DFT results

With r2SCAN+rVV10, we obtain for HfZrTaTeSe₅ [Cm] a formation energy of -1.22 eV/atom.
Calculations on Mo₂CoNi₂Si₄ [P-3m1] with DFT-HSE06 (remark: doubtful: it includes the strain energy of another functional's geometry) yield a formation energy of -0.05 eV/atom.
With DFT-PBEsol, we obtain for NiNbP₂ [P6₃/mmc] a formation energy of -0.85 eV/atom.
Calculations on Ru₂ZnO₆ [P4₂/mnm] with DFT-PBEsol yield a formation energy of -1.10 eV/atom.
Calculations on AgCoF₄ [Cmmm] with DFT-PBEsol (remark: not the ground state) yield a formation energy of -1.45 eV/atom.
With MS1, we obtain for Ir₃Ga₂Al [P4/mmm] (remark: doubtful: it includes the strain energy of another functional's geometry) a formation energy of -0.60 eV/atom.
Calculations on Fe4Pd4Ni [I4/mmm] with PET-OMat-S (machine-learned potential) yield a formation energy of -0.03 eV/atom.
Calculations on VHf₂NbC₄ [C2/m] with MACE-MPA-0 (machine-learned potential) yield a formation energy of -0.73 eV/atom.